With HSE12s, we obtain for CS2 (P42/mnm) (at 0.5 GPa) a theoretical smallest direct gap of 3.666 eV.